According to rev-vdW-DF2, the reaction Ti(N(CH3)2)N* + H* → TiN* + HN(CH3)2* on N/Ti-terminated TiN(100) (remark: the saddle is only one stage's, and another may be higher; DFT didn't follow the whole path) has a r(Ti···N) of the scissile bond in the transition structure of 2.67 Å, a TS N···H distance (bond formation) of 1.04 Å, a magnitude of the imaginary vibrational wavenumber at the saddle point, slab kept rigid of 158 cm-1, a net charge on the adsorbate at the saddle point (Bader partitioning) of -0.11 e and a zero-point energy contribution to the forward activation barrier of 0.17 eV.